Q: What does DFT (r2SCAN) give for K2CuF8 (C2/m)?
A: The site-projected magnetic moment of Cu is 0.52 μB.

Task: estimate the r2SCAN+U result for CsCuNiF5 (Imma).
Answer: site-projected magnetic moment of Cu -0.75 μB and site-projected magnetic moment of Ni 1.74 μB

Q: What does r2SCAN+U give for TlMnMoO6 (P312)?
A: The site-projected magnetic moment of Tl is 0.03 μB, the site-projected magnetic moment of Mn is 2.70 μB and the site-projected magnetic moment of Mo is 0.12 μB.

Q: What does r2SCAN+rVV10 give for RbUTeSe (R3m)?
A: The site-projected magnetic moment of U is 2.75 μB, the site-projected magnetic moment of Te is -0.05 μB and the site-projected magnetic moment of Se is -0.04 μB.